Simulation summary

Crystal & Space group & Method & Result \\
\hline
CaPtBr5 & C2/c, No. 15 & r2SCAN+rVV10 & average net Bader charge per Ca atom 1.58 e; average net Bader charge per Pt atom 0.52 e; average net Bader charge per Br atom -0.42 e \\
Ca5Cr3O12 & Pnma, No. 62 & r2SCAN+U & average net Bader charge per Ca atom 1.62 e; average net Bader charge per Cr atom 2.02 e; average net Bader charge per O atom -1.18 e \\
Ca2PdPt4Ge3 & P-4m2, No. 115 & DFT-r2SCAN & average net Bader charge per Ca atom 1.45 e; average net Bader charge per Pd atom -0.25 e; average net Bader charge per Pt atom -0.92 e; average net Bader charge per Ge atom 0.34 e \\
cubic spinel CuRh2O4 & - & r2SCAN+U & average net Bader charge per Cu atom 0.92 e; average net Bader charge per Rh atom 1.44 e; average net Bader charge per O atom -0.95 e \\
AuSc5Se4 & I4/m, No. 87 & DFT-r2SCAN & average net Bader charge per Au atom -2.15 e; average net Bader charge per Sc atom 1.62 e; average net Bader charge per Se atom -1.49 e \\
FeZn3 & P6_3/mmc, No. 194 & DFT-r2SCAN & average net Bader charge per Fe atom 0.13 e; average net Bader charge per Zn atom -0.04 e \\
Sr4Sb2O & P21/m & r2SCAN+rVV10 & average net Bader charge per Sr atom 1.40 e; average net Bader charge per Sb atom -2.06 e; average net Bader charge per O atom -1.49 e \\
Ba2AlS4 & P2_1/m, No. 11 & r2SCAN+rVV10 & average net Bader charge per Ba atom 1.50 e; average net Bader charge per Al atom 2.32 e; average net Bader charge per S atom -1.33 e \\